crystal  symmetry  theory  spin-orbit-induced spin splitting in the valence band [meV]  VB spin-splitting coefficient α [eV Å]  conduction band spin-splitting energy [meV]  CB spin-splitting coefficient α [eV Å]
ZnTi2Sn2O7  C2/c  r2SCAN+SOC  0.00  0.00  0.00  0.00